DFT results

When an O atom (bonded to 1 In and 2 Ga; 3.22 Å from the defect) at an O vacancy (charge 0; the missing O was bonded to 2 Ga and 1 Zn; nearest metals Ga at 0.9 Å, Ga at 2.0 Å, Zn at 2.2 Å, Zn at 2.9 Å and Ga at 3.2 Å) in amorphous In-Ga-Zn oxide (In:Ga:Zn = 2:3:1) is calculated with LAK on r2SCAN geometries (remark: such values missed their lab check; a learned potential made the glass; includes a lasting rearrangement of the glass), the ¹⁷O quadrupole coupling constant (C_Q) is 4.80 MHz.
When interstitial O near the interface of Si4O5N2 on Si(001) (0.6 Å into the Si from interface 1, bonded to 2 Si at charge 0) is calculated with HISS (remark: one site in one model; shallow levels aren't counted), the thermodynamically stable charge state across the entire band gap of Si is 0.00 e.
When the metathesis reaction SiHF3 + SiH4 → SiH2F2 + SiH3F in the gas phase is calculated with PW6B95-D3(BJ)//ωB97X-D3(BJ) (remark: not checked against measurements), the enthalpy barrier at 298 K with respect to the free reactants on the singlet potential energy surface is 165.9 kJ/mol.
We ran PBEsol on HSE06 geometries on Al on B's site next to O on N's site in h-BN (P63/mmc) (at the measured lattice, charge 0, spin 1/2, about Cs symmetry, nucleus: B with 3 N at 1.44 to 1.45 Å, 2.51 Å from the atom with the most spin, mean of 2 alike) and found that its ¹¹B isotropic HFCC is -0.86 MHz, its ¹¹B anisotropic hyperfine constant b (A∥ = a + 2b) is -0.82 MHz, its ¹¹B quadrupolar coupling constant CQ is 3.36 MHz and its N↑ − N↓ in the atom's Voronoi cell is 0.015 electrons.
We ran HSE06 hybrid DFT on a substitutional Mn impurity at the Ti site in rutile titanium dioxide (P4_2/mnm) (charge +1, spin 2, about C1 symmetry, nucleus: Ti with 6 O at 1.91 to 2.07 Å, 2.92 Å from the atom with the most spin, mean of 2 alike) (remark: not checked against measurements; a lower, rearranged state exists) and found that its ⁴⁷Ti quadrupolar coupling constant is -22.7 MHz and its quadrupole asymmetry parameter is 0.11.
When Al(CH3CH(CH2)CH3)2(EtCp)_ads → Al(CH3CH(CH2)CH3)(EtCp)_ads + CH3CH(CH2)CH3_ads on the Al-terminated Ni2Al3 (10-11) surface is calculated with harmonic transition-state theory on RPBE//rev-vdW-DF2 (remark: the barrier may be too low, as DFT didn't follow the whole path), the log10 of the reactive sticking coefficient at 300 °C is -11.5.
We ran LAK on r2SCAN geometries on an O atom (bonded to 1 In and 3 Zn at 1.97 to 2.16 Å) (the higher in coupling of 2 such) in a-InZnO (In:Zn = 1:2) (defect-free, quenched sample 4) (remark: such values missed their lab check; a learned potential made the glass) and found that its ¹⁷O quadrupole coupling constant (C_Q) is -2.27 MHz.
We ran r2SCAN+rVV10 on the band of the umbrella of CH3 bonded to Hf (one mode per cell) at the reacting site after the step O-H* + Hf(MeCp)2Me(OMe) → O-Hf(MeCp)2Me* + MeOH on hydroxylated α-cristobalite SiO2(101) (single silanols, 4.9 OH/nm²) (1.6 nm² cell) (remark: not checked against measurements; the product may have lower forms) and found that its integrated IR absorption intensity per cell, polarised along the surface normal is 0.1 km/mol.
When migration of the O interstitial in Ti2AlN (P6_3/mmc) (at the highest saddle for diffusion within the (001) plane, O next to 2 Al and 1 Ti) is calculated with r2SCAN meta-GGA (remark: rough, from a coarse k-mesh), the relaxation volume ΔV_rel is 5.0 Å^3.
When the aqueous-phase reaction between HOCl and SiH(OH)2(GeH3) forming HCl and SiH(OH)2(OGeH3) (undissociated molecules at 1 mol/L in pure water, no explicit solvent) is calculated with ωB97M-V/C-PCM//B3LYP-D4 (remark: checked against only a few measurements), the ΔG_rxn at 25 °C is -390.3 kJ/mol.
When a substitutional Mn impurity at the Ga site next to a substitutional Sn impurity at the Ga site in wurtzite gallium nitride (charge 0, spin 5/2, about C1 symmetry, nucleus: Ga with 4 N at 1.90 to 1.98 Å, 3.23 Å from the atom with the most spin, the higher in isotropic coupling's size of 2 such) is calculated with DD-PBE0 on HSE06 geometries, the ⁶⁹Ga quadrupole coupling constant is 16.5 MHz and the N↑ − N↓ in the atom's Voronoi cell is 0.011 electrons.
When the band of the antisymmetric deformation of CH3 bonded to Al (2 modes per cell) at the reacting site after the step O-H* + O-AlMe2* → (O)2AlMe* + CH4 (earlier: AlMe3 monomer binds at O-H and loses Me as CH4) on amorphous InGaZnO4 surface with 6.9 OH groups per nm² (1.2 nm² cell) is calculated with r2SCAN+rVV10 (remark: such values missed their lab check in r2SCAN+rVV10; one small patch, and a learned potential made the glass; noisy force constants; the product may have lower forms), the minimum harmonic wavenumber among the band's modes is 1431 cm^-1 and the maximum harmonic wavenumber among the band's modes is 1437 cm^-1.